First-principles data

Q: What does r2SCAN with semicore states give for an In atom (bonded to 5 O at 2.07 to 2.34 Å) in non-crystalline In-Zn oxide of metal composition In:Zn = 2:1 (defect-free, quenched sample 8) (remark: such values missed their lab check, which had only other elements; a learned potential made the glass)?
A: The ¹¹⁵In NMR quadrupolar coupling parameter C_Q is -268 MHz.

Task: estimate the r2SCAN meta-GGA result for a Ga atom (bonded to 4 O; 3.97 Å from the defect) at an O vacancy (charge +2; the missing O was bonded to 2 In and 1 Ga; nearest metals In at 1.9 Å, In at 2.3 Å, Ga at 2.6 Å, Ga at 3.1 Å and In at 3.2 Å) in non-crystalline In-Ga oxide of metal composition In:Ga = 1:1 (remark: such values missed their lab check; a learned potential made the glass).
Answer: ⁷¹Ga quadrupolar coupling constant C_Q 21.7 MHz and electric field gradient asymmetry parameter 0.16

Q: What does DFT (PBEsol) give for the P42/nmc tetragonal polymorph of ZrO₂ with 3.12% of the anion sites substituted by N and 3.12% by Cl (stress-free, Zr32O60N2Cl2 cell) (remark: the same calculation in r2SCAN+rVV10 missed its lab check; the tetragonal cell is distorted, and is tetragonal only on average)?
A: The relative energy (polar Pca2_1 phase = 0) is 26.2 meV per formula unit.

Q: What does ωB97M-V/SMD//B3LYP-D4 give for the first transition state in water of acid Si-O bond hydrolysis in Si(OSiH₃)F₂-OSiH₃, cluster model of SiO₂, with H₃O⁺ (2 further explicit waters, etchant at 1 mol/L, associative path; at this point: Si-O forms)?
A: The Si-O Wiberg bond order (bond to the leaving group) is 0.69, the net atomic charge of the silicon centre from intrinsic atomic orbitals is 2.02 e, the net atomic charge of the leaving O from IAO population analysis is -0.99 e and the Wiberg bond order of the Si–O bond being formed is 0.20.

Q: What does r2SCAN+rVV10//rev-vdW-DF2 give for the reaction cyclo[C(CHCH2)CHCHCHCH]* → cyclo[C(CCH2)CHCHCHCH]* + H* on Ni-terminated δ-Ni2Si(100) (axes b < a < c) precovered with 15.3 Si per nm² (1.05 nm² cell) (remark: the same calculation in rev-vdW-DF2 missed its lab check on clean surfaces' barriers; the barrier may be too high, as the path starts above the reactants' lowest state)?
A: The activation barrier relative to the adsorbed reactant is 1.87 eV and the ΔΔE_TS (covered − clean, each vs. gas phase) is 1.94 eV.

Q: What does ωB97M-V//r2SCAN+rVV10 give for WF₆ on a GaAs(110) slab terminated by one OH per top Ga atom and one H per top As atom (coverage 0.74 per nm², intact) (remark: not checked against measurements; the surface is metastable, as it has a lower form; at best metastable, as a reacted form is lower in r2SCAN+rVV10)?
A: The Ead (negative values indicate attraction to the surface) is -1.14 eV.

Q: What does optB86b-vdW give for an antiparallel bilayer of GaSe-type AlS on HfS2 sliding from AbC AccA to AbC BaaB stacking (sites lettered from the bottom, anions in capitals, strained to a common lattice) (remark: not checked against measurements)?
A: The lattice parameter a is 3.586 angstrom, the change in the electrostatic potential step (top vacuum minus bottom vacuum) is -47.5 mV, the switchable out-of-plane polarization P_2D (half the absolute change in dipole per area) is 0.210 pC/m and the interlayer shear strength (τ_max) starting from AbC AccA stacking is 352 MPa.

Task: estimate the B3LYP-D4/C-PCM with no outer waters result for the Fe(C₆H₄O₂)₂²⁻ ion in water solution (square planar, quintet, ligand bound by 4 phenolic O; ligand, in any protonation state: catecholate).
Answer: vibrational ZPE 451.0 kJ/mol and coordination number of Fe 4

Q: What does HSE06-D3(BJ)//r2SCAN+rVV10 give for the reaction SiH(NMe2)3 → SiH(NMe2)2* + NMe2* (dissociative adsorption) on (0001)-oriented SiO₂ in the α-quartz phase with an uncovered, siloxane-bridged surface (1.44 nm² cell) (remark: another bond may react more easily; may be largely strain; one edge is a state of the slab's back)?
A: The calculated band gap Eg of the thin slab with its surface states in the product-adsorbed configuration is 4.43 eV.

Q: What does r2SCAN+rVV10 give for a free-standing (100) film of 6 cation layers cut from polar orthorhombic (Pca21) ZrO2 (polar axis c, with 1 × (O replaced by NH) on each face per 26 Å² cell) (remark: not checked against measurements; the bare film is only metastable; sensitive to the arrangement of H)?
A: The IE shift vs. bare film (from bulk Ev, avg. of both faces) is -1.02 eV.

Task: estimate the PBEsol ΔSCF on r2SCAN+rVV10 geometries result for a surface Co atom (bonded to 9 Co, and to S of the adsorbate; 0.1 Å above the adsorbate-free surface's top heavy atom; one of 3 alike) beside reacted SOCl2 (split into S (on Co), O (on Co) and 2 × Cl (on Co)) on pristine Co(0001) (coverage 1.19 per nm²) (remark: its calibration, in a metal, may not carry over; other products may be lower; about the mean of a spin-split line).
Answer: EB(Co 2p3/2) (EF = 0, calibrated to one experimental line) 778.22 eV

Task: estimate the PBEsol at r2SCAN's lattice result for S on N's site next to Si on Al's site in wurtzite AlN (P63mc) (charge +1, Cs symmetry, atom: the defect's Si, with 3 N and 1 S as neighbours).
Answer: highest local vibrational mode (LVM) frequency with only this atom allowed to move 548 cm^-1

Task: estimate the r2SCAN meta-GGA result for Ga impurity in WC (P6̄m2) (rich limits set by the pure elements or spontaneous vacancies, ignoring other compounds) (remark: not checked against measurements).
Answer: equilibrium activation energy for diffusion by the interstitial mechanism, relative to its most stable site (W-rich limit) 5.50 eV and equilibrium activation energy for diffusion by the interstitial mechanism, relative to its most stable site (C-rich limit) 5.96 eV

Q: What does r2SCAN+rVV10 give for Al replacing Si at the bilayer graphene/C54 TiSi₂(001) coincidence interface (substituting for Si 2.0 Å from the interface plane, one solute atom per 0.59 nm², matched at 1:4 surface cells, rotated by 0.1°, graphene strained by -2.8% and -3.4%, with a the shortest axis and c the longest) (remark: not checked against measurements; an idealized interface, with no sites tried inside the graphene)?
A: The E_seg relative to a substitutional site in bulk TiSi₂ (negative if bound) is -0.58 eV.

Task: estimate the ωB97M-V//ωB97X-D3(BJ) result for the gas-phase dissociative ionization e⁻ + Si(NMe2)2(OEt) → Si(NMe2)(OEt) + NMe2⁺ (rearranged) + 2 e⁻ (remark: not checked against measurements).
Answer: reaction threshold energy from thermochemistry at 0 K 7.49 eV

Q: What does r2SCAN meta-GGA give for a Ti-on-Si substitution in zircon-type ZrSiO₄ (remark: this charge state isn't settled)?
A: The nearest-neighbor Ti-O distance (charge state -1) is 1.84 angstrom and the displacement of Ti from the lattice site in charge state -1 is 0.00 angstrom.

Task: estimate the PBE0-D3(BJ)/SMD//B3LYP-D4 result for Si-Si bond cleavage in Si(SiH₃)₃-SiH₃ (a cluster model of silicon) by NH₂O⁻ in aqueous solution (3 further explicit waters, etchant at 1 mol/L, associative path) (remark: this method missed its lab check).
Answer: free energy of the pre-reaction complex with respect to the isolated reactants at 25 °C 31.7 kJ/mol, relative Gibbs energy of TS1 (Si-O formation, 25 °C, separated reactants taken as zero) 39.7 kJ/mol, Gibbs free energy at 25 °C of adduct intermediate Int1 referenced to the infinitely separated reactants 25.0 kJ/mol, ΔG‡ of TS2 (Si–Si scission, 25 °C) measured from the separated reactants 94.0 kJ/mol, second-intermediate free energy referenced to the free reactants (bond broken, entering group bonded to the centre, 25 °C) 72.6 kJ/mol and free energy of the third activated complex (H transfer) relative to the sum of the individual reactant free energies at 25 °C 99.2 kJ/mol

Task: estimate the r2SCAN meta-GGA result for (100) cleavage with O replacing N atoms at the fracture plane in TiN (Fm3̄m) (2.79 O per nm² or 1 per 4 primitive cells of the plane, neutral cell, cut between atomic planes 2.12 Å apart, with Ti and N outermost on both sides).
Answer: rigid decohesion energy at an opening of 2.2 Å 3.201 J m-2 and unrelaxed cleavage energy at full separation 3.507 J m-2

Q: What does r2SCAN meta-GGA give for a Ga atom (bonded to 4 O; to 5 O without the defect; 2.13 Å from the defect) at an O vacancy (charge 0; the missing O was bonded to 3 Ga; nearest metals Ga at 1.5 Å, Ga at 2.0 Å, Ga at 2.1 Å, In at 3.5 Å and Ga at 3.7 Å) in non-crystalline In-Ga oxide of metal composition In:Ga = 1:5 (remark: not checked against measurements; a learned potential made the glass; with the core hole its sign may differ)?
A: The Ga 1s BE shift (initial state only) vs. mean Ga BE of the defect-free film is 0.46 eV and the Ga 1s binding energy shift in the initial-state approximation, relative to the same atom without the defect is 0.41 eV.

Q: What does r2SCAN meta-GGA give for Ga at a substitutional site next to C at a substitutional site in diamond-cubic Ge (at the measured lattice, charge -1, C3v symmetry, local vibrational mode: the highest of 2, 2-fold degenerate)?
A: The harmonic wavenumber is 522 cm^-1, the harmonic mode frequency ω (64-site supercell, Brillouin zone sampled at one point) is 535 cm^-1 and the harmonic LVM frequency (defect carbon as ¹³C instead of ¹²C) is 502 cm^-1.

Q: What does HSE06 on r2SCAN geometries give for an In atom (bonded to 5 O; 3.73 Å from the defect) at an O vacancy holding one H (charge +1; as H on metal; the missing O was bonded to 2 In, 1 Ga and 1 Zn; nearest metals Ga at 2.1 Å, In at 2.2 Å, Zn at 2.3 Å, In at 2.9 Å and Ga at 3.5 Å) in amorphous In-Ga-Zn oxide (In:Ga:Zn = 2:3:1) (remark: such values missed their lab check, which had only other elements; a learned potential made the glass)?
A: The ¹¹⁵In NMR quadrupolar coupling parameter C_Q is -240 MHz.

Q: What does r2SCAN+rVV10//rev-vdW-DF2 give for H2O adsorbed on Al-terminated D023-ZrAl3(110) (remark: the same calculation in rev-vdW-DF2 missed its lab check)?
A: The adsorption energy, with more negative values meaning stronger binding is -0.68 eV.

Task: estimate the HSE06 hybrid DFT result for Pb on Hf's site in 1T-HfS2 (P-3m1) (with the pure elements as reservoirs) (remark: a lower state may be missing; a hybrid suits this metal reservoir poorly; not checked against measurements).
Answer: defect formation energy of the 0 charge state for EF at the valence band edge 6.03 eV

Task: estimate the PBEsol ΔSCF on r2SCAN+rVV10 geometries result for a C atom (in C9H21O3Ti; bonded to 3 H and C; one of 6 alike) of the adsorbed product of the step O-H* + Ti(OiPr)4 → O-Ti(OiPr)3* + iPrOH on hydroxyl-covered wurtzite-type ZnO(0001) bearing 5.6 bridge-bonded OH groups per square nanometer (coverage 0.92 per nm²) (remark: its lab check passed, but had no case like this; the slab has an unscreened polarization field; the slab's own field lowers the top's lines by roughly 0.2 eV against the substrate's; the product may have lower forms).
Answer: EB(C 1s) (adsorbate-free surface E_vac = 0, calibrated to one experimental line) 287.81 eV

Q: What does HSE06 hybrid DFT give for a P-on-Si substitution next to a B-on-Si substitution in sinoite (Si₂N₂O) (charge -1, spin 1/2, about C1 symmetry, nucleus: N with 3 Si at 1.71 to 1.75 Å, 3.03 Å from the atom with the most spin) (remark: this charge is never the stable one)?
A: The Np↑ − Np↓ in the atom's PAW sphere is 0.016 electrons.

Task: estimate the r2SCAN+rVV10 result for the CO adsorption complex on graphite(0001) (coverage 0.77 per nm², intact).
Answer: Ead (negative values indicate attraction to the surface) -0.14 eV

Q: What does ωB97M-V/SMD//B3LYP-D4 give for the second transition state for Hf–O bond cleavage in Hf(OH)F₂-OHf(OH)₃ (HfO₂ cluster model) by H₃PO₄ in aqueous solution (3 further explicit waters, etchant at 1 mol/L, a path on which the metal first binds the new group; at this point: H transfer)?
A: The Hf-O Wiberg bond order (bond to the leaving group) is 0.32, the net atomic charge of the hafnium centre from intrinsic atomic orbitals is 1.90 e and the net atomic charge of the leaving O from IAO population analysis is -0.73 e.

Q: What does HISS give for Na on Ga's site in β-Ga2O3 (C2/m) (on the Ga site with 6 O neighbours at a mean 2.00 Å, net spin 0 μB at charge 0 and 1 μB at charge -1) (remark: a lower electronic state was found; one vibration describes it poorly; from an extrapolated curve; such values missed their lab check)?
A: The Huang–Rhys factor S for relaxation in charge state -1 from the geometry of charge state 0 is 130.

Task: estimate the transition-state theory on PBEsol with r2SCAN+rVV10's prefactor result for a single Mn adatom at an A step (with a square microfacet) of Ag(111) (remark: the same calculation in r2SCAN+rVV10 missed its lab check on barriers; the adatom is metastable, as it's lower once it enters or rearranges the surface).
Answer: k_hop,down per path (T = 25 °C) 8700 s⁻¹, k_hop,down per path (T = 100 °C) 420000 s⁻¹, k_hop,down per path (T = 250 °C) 3.4e+07 s⁻¹ and k_hop,down per path (T = 400 °C) 3.9e+08 s⁻¹

Task: estimate the r2SCAN+rVV10 result for Pt on Ga's site in GaAlSb2 (P-4m2) (an ordered alloy) (remark: this charge state isn't settled).
Answer: Bader charge on Pt for defect charge state q = +1 -0.72 e and Bader charge on Pt for defect charge state q = -1 -0.81 e

Q: What does ωB97X-D3(BJ) give for gaseous As(NH2)(NHtBu)2⁺ (doublet, cation of: aminobis(tert-butylamino)arsine)?
A: The Hirshfeld charge of the arsenic atom is 0.53 e, the Hirshfeld charge on the NH2 ligand is 0.07 e, the Hirshfeld charge on each tert-butylamido ligand is 0.20 e, the unpaired spin population on arsenic from Hirshfeld analysis is 0.34, the Hirshfeld ρ_spin(NH2) is 0.14 and the Hirshfeld spin population on each tert-butylamido ligand is 0.25.

Task: estimate the detailed balance with unit sticking on RPBE//rev-vdW-DF2 result for AlCl adsorbed on Al/Ru-terminated RuAl(110) (remark: the same calculation in rev-vdW-DF2 missed its lab check on binding energies).
Answer: log10 of the rate constant for desorption in s⁻¹ at 200 °C -11.4, log10 of the rate constant for desorption in s⁻¹ at 300 °C -6.7 and log10 of the rate constant for desorption in s⁻¹ at 400 °C -3.4